Task: estimate the r2SCAN on r2SCAN+rVV10 geometries result for the 8-cation-layer free-standing (111) slab of cubic P-43m ZrO2 (bare, held to its symmetry) (remark: not checked against measurements; keeps its phase only while its symmetry is held).
Answer: surface energy (mean of both faces) 1.2 J/m2, energy relative to the bulk monoclinic (P21/c) phase 316.7 meV per cation and magnitude of the difference between its faces' vacuum levels 0.08 eV

Q: What does HSE06 on r2SCAN+rVV10 geometries give for a freestanding (110)-oriented tetragonal Hf0.5Zr0.5O2 (P42/nmc) thin film with a thickness of 6 cation layers (indexed on a 3.6 × 3.6 × 5.2 Å cell, Hf and Zr in alternate planes, with 4 H2O taken up on each face per 26 Å² cell) (remark: the same calculation in r2SCAN+rVV10 missed its lab check)?
A: The surface energy (mean of both faces, relative to the crystal and free H2O at 0 K) is -0.8 J/m2 and the energy change from the bare film (per H2O taken up, negative if favorable) is -1.065 eV.

Task: estimate the PBEsol on r2SCAN+rVV10 geometries result for a free-standing HfO2 slab (parent phase: non-polar orthorhombic Pbcn, orientation: (011), cation layers: 5) (indexed on a 4.9 × 5.7 × 5.2 Å cell, bare) (remark: not checked against measurements; it may have no barrier to the lower form; only metastable).
Answer: surface energy (mean of both faces) 1.8 J/m2, energy relative to the bulk monoclinic (P21/c) phase 969.2 meV per cation and magnitude of the difference between its faces' vacuum levels 0.01 eV